InHBr (C2/m) was studied in DFT-LDA (remark: doubtful: it includes the strain energy of another functional's geometry), where its ΔE$_f$ equals -0.50 eV atom⁻¹.

Within HSE06 hybrid DFT, the (11-20) surface of Ga4BP4Sb (R3m) (3.8 Å film) (remark: doubtful: it includes the strain energy of another functional's geometry) is found to have a surface energy σ of 0.35 J m-2.